DFT results

formula & symmetry & functional & volume [Å³/atom] \\
\hline
RuSbPo & P2$_{1}$/c, no. 14 & r²SCAN & 24 \\